We ran WC on FeRuPt4Ni4 (space group P4mm, #99) and found that its D(E) averaged from about 0.2 eV below to about 0.2 eV above EF is 1.421 states/eV per atom, its spin polarization P close to the Fermi level is -40.29 % and its max. atomic spin moment ms is 2.816 μB.